Computed values

AuPS4 in P-1 was studied in rev-vdW-DF2, where its binding energy of chains equals 101 meV/Å and its free chain's energy above the lowest solid equals 101 meV/Å.
Within optB86b-vdW, PdBe2Br6 in C2/m is found to have a binding energy of chains of 134 meV/Å and a free chain's energy above the lowest solid of 148 meV/Å.